First-principles data

Within DFT (r2SCAN), a vacancy of O next to interstitial H in monoclinic HfO2 (P21/c) (charge -1, at a 4-fold site of O, C1 symmetry, local vibrational mode: the 3rd highest of 3) (remark: may lie within the host's longitudinal optical band) is found to have a ¹⁶O → ¹⁸O isotope shift of the harmonic frequency for an O atom 2.22 Å from the defect H atom of -6.8 cm^-1. Within DFT (r2SCAN), the N<sub>i</sub>–O<sub>i</sub> center in c-silicon (charge -1, Cs symmetry, local vibrational mode: the 4th highest of 5) is found to have an isotopic shift in harmonic frequency when the defect's ¹⁶O is replaced by ¹⁸O of -6.2 cm^-1. Within DFT (r2SCAN), C<sub>i</sub> in 4H-silicon carbide (4H polytype, charge +2, Cs symmetry, local vibrational mode: the highest of 2, mainly a stretch of C-C) is found to have a harmonic vibrational frequency shift on substituting ¹³C for the defect's ¹²C of -33.8 cm^-1 and a harmonic frequency shift on substituting ¹³C for ¹²C at a neighbouring site 1.27 Å from the defect C atom of -33.8 cm^-1. The B<sub>Si</sub>–C<sub>O</sub> center in α-quartz silica (P3<sub>2</sub>21) (charge +1, C1 symmetry, local vibrational mode: the highest of 4, mainly a stretch of O-C) was studied in DFT (r2SCAN) (remark: its lab check passed, but had no case like this), where its change in harmonic wavenumber when the defect's boron-11 atom is replaced by boron-10 equals 1.2 cm^-1, its harmonic vibrational frequency shift on substituting ¹³C for the defect's ¹²C equals -33.4 cm^-1 and its ¹⁶O → ¹⁸O isotope shift of the harmonic frequency for an O atom 1.28 Å from the defect C atom equals -34.4 cm^-1.